r²SCAN run on ZrN (space group Fm-3m, cubic), diffusion of interstitial Ga finished: net Bader charge of the Ga atom in the transition state = 0.45 e, magnetic moment of Ga at the transition state = 0 μB, relaxation volume ΔV_rel at the transition state = 23.0 Å3, minimum Ga-N distance at the transition state = 1.95 Å, minimum Ga-Zr distance at the transition state = 2.29 Å
LAK on r2SCAN geometries run on amorphous In-Ga-Zn oxide (In:Ga:Zn = 5:1:6), In atom (bonded to 6 O; 3.74 Å from the defect) at an O vacancy holding one H (charge -1; as H on metal; the missing O was bonded to 4 In; nearest metals In at 1.5 Å, In at 2.1 Å, In at 2.2 Å, In at 2.5 Å and Zn at 3.7 Å) (remark: such values missed their lab check, which had only other elements; a learned potential made the glass; it may ionize in a larger cell; metals trap two of the electrons, and in HSE06 such forms are almost never as stable as charge +1) finished: C_Q(¹¹⁵In) = 257 MHz